Simulation summary

r²SCAN predicts that Bi substituting for Se (site 2 of 3) in La3CuSiSe7 [P63] (1 in 14) has a substitution energy of 3.5 eV.
LAK predicts that the neutral indium self-interstitial (In_{i}) in InAlI4 [No. 11] (24-atom cell, from the pure elements) (remark: doubtful: it includes the strain energy of another functional's geometry) has a formation energy E_f of 1.7 eV.
HSE06 predicts that a cadmium-for-gallium substitution (Cd_{Ga}) (site 3 of 6) in Ga6AlP3As4 [No. 8] (1 in 18) (remark: doubtful: it includes the strain energy of another functional's geometry) has a substitution energy of 1.6 eV.
PBEsol gives Cd substituting for Ni in FePt2Ni [P4/mmm] (12.5% Cd) a density of states N(E) averaged over approximately EF ± 0.4 eV of 0.941 states/eV per atom, a spin polarization near the Fermi level of -54.92 %, a total spin magnetic moment of the cell of 36.4 μB and a max. atomic spin moment ms of 3.184 μB.
r²SCAN gives a (11-20) slab of CaBSi [No. 187] (10.6 Å film) a density of states N(E) averaged over approximately EF ± 0.2 eV of 0.384 states/eV per atom.
PBEsol gives an iridium-for-vanadium substitution (Ir_{V}) in magnesium orthovanadate (Mg3V2O8) [No. 64] (1 in 4) a calculated electronic gap between occupied and empty levels of 1.025 eV.
WC predicts that TaNbW2 [No. 99] (remark: doubtful: it includes the strain energy of another functional's geometry) has a formation energy referenced to the P4/nmm phases of NbW and TaW of -1.167 meV/atom.
sX-LDA gives a (110) slab of mercury(II) selenide (HgSe) [No. 31] (7.8 Å film) (remark: doubtful: it includes the strain energy of another functional's geometry) a γ_surf of 0.1 J/m2.
rVV10 gives Ga6Te5Se [Cm] a directionally averaged hole effective mass (harmonic mean) of 0.176 m₀, a G_Hill of 15.28 GPa, a Young's modulus (Voigt–Reuss–Hill average) of 38.31 GPa and a Poisson's ratio from the Hill-averaged bulk and shear moduli of 0.254.
r2SCAN+D3(BJ)-ATM gives a sulfur-for-oxygen substitution (S_{O}) in niobium(II) oxide (NbO) [No. 221] (1 in 12) a density of states N(E) averaged over approximately EF ± 0.4 eV of 0.380 states/eV per atom.
PET-OMat-S (machine-learned potential) gives Bi substituting for Cu in chalcopyrite CuBSe2 [I-42d] (1 in 10) a substitution energy of 3.4 eV.
PBEsol predicts that a neutral phosphorus-on-copper antisite (P_{Cu}) in MgCuPI [No. 25] (32-atom cell) has a density of states N(E) averaged over approximately EF ± 0.4 eV of 0.401 states/eV per atom.
mBEEF predicts that Ta2Cr3Mn [No. 65] (remark: doubtful: it includes the strain energy of another functional's geometry) has a formation energy referenced to the Cmmm phases of Cr5Mn and Ta5Mn of 38.43 meV/atom.
HSE12 gives the (11-20) surface of RbKZn2P2 [P-3m1] (10.1 Å film) a calculated band gap of 2.2 eV.
PBEsol gives a rhenium-for-nickel substitution (Re_{Ni}) in L12 Ni3Ge [No. 221] (1 in 24) a density of states N(E) averaged over approximately EF ± 0.4 eV of 0.753 states/eV per atom.
PBEsol gives a (110) slab of Ni7Zn3 [No. 12] (10.3 Å film) a γ_surf of 2.4 J/m2.
PBEsol gives a thin film exposing the (110) face of Co2Pt (about 7 Å thick ({100} on the underlying cubic axes), with Rh for the outermost Co) a density of states N(E) averaged over approximately EF ± 0.2 eV of 1.430 states/eV per atom, a spin polarization near the Fermi level of -16.47 % and a max. atomic spin moment ms of 1.871 μB.
HSE06 predicts that a (11-20) slab of BaPd2Ga [No. 166] (6.6 Å film) (remark: doubtful: it includes the strain energy of another functional's geometry) has a γ_surf of 0.8 J/m2.
HSE06 gives the (11-20) surface of CrRu3 [P-6m2] (8.0 Å film) a work function φ of 4.4 eV.
PBEsol gives a (100) slab of CaNiGe [No. 129] (6.2 Å film) a work function φ of 3.2 eV.
r²SCAN gives a platinum-for-palladium substitution (Pt_{Pd}) (site 1 of 4) in NbPd9Ag2 [No. 123] (1 in 18) a density of states N(E) averaged over approximately EF ± 0.4 eV of 0.764 states/eV per atom.
HSE06 gives a (100) slab of Fe2Co5Ge [No. 55] (4.9 Å film) (remark: doubtful: it includes the strain energy of another functional's geometry) a γ_surf of 1.9 J/m2.
PET-MAD-S 1.6 (machine-learned potential) gives Cd2ZnS2Te [No. 44] a G_Hill of 18.55 GPa, a Young's modulus (Voigt–Reuss–Hill average) of 49.96 GPa, a Poisson's ratio from the Hill-averaged bulk and shear moduli of 0.347, an aggregate compressional wave velocity VP of 3.947 km s⁻¹, a transverse acoustic velocity vT in polycrystalline form of 1.913 km s⁻¹ and a Debye temperature (elastic) of 215.2 K.
r²SCAN predicts that I substituting for Se (site 3 of 3) in Tl2SiSe3 [P-1] (5.56% I) (remark: doubtful: the cells may differ in a second way, such as a distortion that only some of them made, so their differences needn't come from the stated change) has an average bond length at the dopant site (2 nearest neighbors) of 2.870 Å.